DFT results

- YPd8In2 (space group C2/m): r2SCAN V/N 16.7 Å^3/atom